Formula; Space group; Functional; Formation energy from the elements [eV/atom]
tetragonal Sr2RhAg; P4/mmm, no. 123; r2SCAN; -0.18